Simulation summary

When the reaction Si-H + HBr → Si-Br + H2 of one molecule with one Si-H bond in amorphous SiC:H with a hydrogen content of 42 at.% (simulation cell Si₄₀C₄₄H₆₀) (one 1.49 Å bond chosen for a low-energy saddle point, first coordination shell 1 H + 3 C around the attacked Si and 1 Si around the leaving H) is calculated with rev-vdW-DF2 on r2SCAN+rVV10 geometries (remark: the same calculation in r2SCAN+rVV10 missed its lab check on reaction energies; the glass is a bond-switching model), the reaction energy (relative to the gas-phase molecule and pristine glass, by-product in the gas phase, negative if exothermic) is -0.72 eV. We ran PBEsol ΔSCF on r2SCAN+rVV10 geometries on a V atom (in Cl2OV; bonded to O and 2 Cl, and to 2 O of the surface) of the adsorbed product of the step O-H* + VOCl3 → O-VOCl2* + HCl on hydroxylated monoclinic HfO2(-111), with 2.3 terminal OH and 2.3 bridging OH per nm² (coverage 0.76 per nm²) (remark: not checked against measurements; the product may have lower forms; less sure, as electrons probably drifted into a level that the hole pulls down; less sure for a transition metal in a compound) and found that its EB(V 2p3/2) − EB(V 2p3/2 of gaseous VOCl₃, site bonded to O and 3 Cl) is -2.14 eV. When the reaction Ir(cyclo[CCH2CH2CHCHCH2CH2CH])* → Ir* + cyclo[CCH2CH2CHCHCH2CH2CH]* on Ir(111) precovered with 3.9 N per nm² (1.03 nm² cell) is calculated with harmonic transition-state theory on optB88-vdW//rev-vdW-DF2 (remark: the same calculation in rev-vdW-DF2 missed its lab check on clean surfaces' barriers; a lower path may have been missed; DFT didn't follow the whole path; the saddle is mainly another motion than the bond's breaking), the log10(k1/s⁻¹), forward step, T = 200 °C is -16.9, the log10(k1/s⁻¹), forward step, T = 300 °C is -11.5 and the log10(k1/s⁻¹), forward step, T = 400 °C is -7.8. When the reaction Ge-Ge + CH3OH → Ge-OCH3 + H-Ge of one molecule with one Ge-Ge bond in amorphous GeSe (at one 2.6 Å bond picked as typical, with the attacked Ge bonded to 3 Se and 1 Ge, and the leaving Ge to 2 Se and 1 Ge at angles of 94° and 103° to the bond) is calculated with r2SCAN on r2SCAN+rVV10 geometries (remark: barely checked against measurements; a learned potential made the glass; probably about 0.2 eV too low, to judge by coupled cluster on molecules; the attacked bond doesn't fully break), the E(TS) − E(free molecule) − E(empty glass) is 2.55 eV and the reaction barrier measured from the molecule's most stable state beside the bond is 2.00 eV. We ran binary-encounter-Bethe (BEB) theory on Hartree-Fock orbitals with an ωB97M-V threshold on gaseous Mn(CF3)(CO)4 (name: tetracarbonyl(trifluoromethyl)manganese) (remark: not checked against measurements) and found that its ionization rate constant Kiz for Maxwellian electrons at Te = 2 eV is 1.7e-16 m³/s, its ionization rate constant Kiz for Maxwellian electrons at Te = 3 eV is 1.4e-15 m³/s, its ionization rate constant Kiz for Maxwellian electrons at Te = 5 eV is 1e-14 m³/s and its ionization rate constant Kiz for Maxwellian electrons at Te = 10 eV is 7.3e-14 m³/s. We ran r2SCAN+rVV10 on a free-standing (001) film of 6 cation layers cut from monoclinic (P21/c) ZrO2 (2×1 cell, bare, doped with 2 Ga for Zr and 1 O vacancy per 54 Å² cell, dopants in the second cation layer) (remark: not checked against measurements; the doped film is only metastable; the k-mesh can miss a band edge) and found that its ionisation potential of the dopant-side surface is 8.13 eV, its ionization potential on the side away from the dopants is 7.79 eV, its χ (dopant-side surface) is 4.09 eV, its electron affinity of the far surface is 3.75 eV and its theoretical electronic band gap (counting any surface states) is 4.0 eV. When an interstitial Ti atom (Tiᵢ) in c-BAs (charge state +1, 3 unpaired electrons, free-carrier scattering neglected, defect concentration 1 × 10²⁰ cm⁻³) is calculated with HSE06 (partly with r2SCAN force constants) + T-matrix and Boltzmann transport (remark: the same calculation in r2SCAN missed its lab check on dopants that give free carriers; leaves out scattering by the defect's spin or reorientation), the lattice thermal conductivity κL at 300 K for a boundary mean free path of 20 nm is 15.8 W/mK, the lattice thermal conductivity κL at 300 K for a boundary mean free path of 100 nm is 35.7 W/mK and the lattice thermal conductivity κL at 300 K for a boundary mean free path of 1000 nm is 70.4 W/mK. When the reaction Ru(C6H6)(tmm)(g) + 4 CH3CH(CH3)OH(g) → Ru(s) + 4 CH3C(CH2)OH(g) + 5 C2H4(g) (tmm: trimethylenemethane) is calculated with optB88-vdW//rev-vdW-DF2 (remark: this method missed its lab check, putting depositions too far uphill), the reaction energy (electronic) is 4.14 eV, the reaction free energy at 200 °C with each gas at 1 bar is 0.35 eV, the reaction free energy at 300 °C with each gas at 1 bar is -0.35 eV and the reaction free energy at 400 °C with each gas at 1 bar is -1.05 eV. We ran a mean-field microkinetic model on optB88-vdW//rev-vdW-DF2 (worse than guessing on published processes) on thermal ALD of Ni on Ni(111) from Ni(EtCp)2, then O2, then CH3OH (doses: 10 Pa for 2 s then 100 Pa for 10 s then 100 Pa for 10 s, with 5 s purges) (remark: this model missed its lab check; the model has no sink for the precursor's carbon, so any that stays limits growth; no sign that the precursor is stable; saturation is unsure, as dense layers rebuild the surface) and found that its atomic layer deposition window, upper temperature (scanned 50–400 °C) is 400 °C. When the reaction H* + H* → H2(g) (recombinative desorption) at two bonded surface atoms (In-H and Sb-H) on otherwise uncovered (110) surface of InSb (slab model with a 1.80 nm² lateral cell) is calculated with HSE06-D3(BJ)//r2SCAN+rVV10 (remark: not checked against measurements), the energy of reaction to the separated products is -0.25 eV, the pre-desorption reaction energy (to adsorbed products) is -0.35 eV and the product desorption energy is 0.10 eV. When a Be vacancy defect next to In substituting for Be (Vac_Be–In_Be) in bromellite (BeO) (most stable configuration on the diffusion path) is calculated with HSE06 (remark: a rival form or path lies close; not checked against measurements), the relaxation volume in charge state -1 with the Fermi level at the valence band maximum is 15.8 Å3 and the Ω_rel for q = -1 with EF at the conduction-band minimum is 7.8 Å3. We ran LAK on r2SCAN geometries on an In atom (bonded to 6 O; 3.86 Å from the defect) at an O vacancy holding one H (charge +1; as H on metal; the missing O was bonded to 1 In and 2 Ga; nearest metals Ga at 1.9 Å, Ga at 2.5 Å, In at 2.6 Å, In at 2.9 Å and Ga at 3.6 Å) in amorphous In-Ga-O with In:Ga = 2:1 (remark: such values missed their lab check, which had only other elements; a learned potential made the glass; the sign means little, as η is near 1) and found that its ¹¹⁵In NQCC (C_Q) is 169 MHz. We ran TASK on r2SCAN geometries on Se-substituted InN (P63mc, N-site dopant fraction 6.25%, dopant concentration 2.0×10²¹ cm⁻³) (regularly spaced neutral dopants, constrained to the pristine r2SCAN cell, no SO coupling) (remark: the same calculation in HSE06 missed its lab check) and found that its Burstein–Moss shift ΔEBM (undoped host, rigid bands, same electron concentration) is 2.334 eV, its optical mass for the same number of electrons added to the frozen bands of the undoped host is 0.525 mₑ and its bare plasma frequency ωp of the pristine host under rigid-band n-type doping to the same carrier density is 2.30 eV. When gaseous GeCl3(NEt2) (name: trichloro(diethylamino)germane) is calculated with binary-encounter-Bethe (BEB) theory on Hartree-Fock orbitals with an ωB97M-V threshold (remark: this method missed its lab check), the total electron-impact ionization cross section at the peak is 23.8 Å². When Al on Ti's site next to F on O's site in anatase TiO2 (I41/amd) (charge +1, spin 1/2, about C1 symmetry, nucleus: Al with 5 O at 1.84 to 1.94 Å and 1 F at 1.90 Å, part of the defect, 1.94 Å from the atom with the most spin) is calculated with PBEsol on HSE06 geometries (remark: a lower, rearranged state exists; the isotropic part lacks core polarization), the a_iso(²⁷Al) is -16.1 MHz and the ²⁷Al anisotropic hyperfine constant b (A∥ = a + 2b) is 0.83 MHz. We ran HISS on interstitial H in zinc-blende ZnS (F-43m) (net spin 0 μB at charge +1 and 1 μB at charge 0) (remark: a lower electronic state was found; one charge is never the lowest (negative U); one vibration describes it poorly; such barriers missed their lab check, and real ones can be far lower) and found that its classical hole capture barrier at charge 0 from the configuration coordinate diagram is 0.14 eV.